wurtzite AlAs (P63mc, #186) | WC | compression modulus: 73 GPa; vs experiment: AlAs (zincblende, F-43m): bulk modulus = 77 GPa
ScY2N3 (P-3m1, #164), lattice parameters set to GdY2N3 values | MACE-MPA-0 (machine-learned potential) | compression modulus: 108 GPa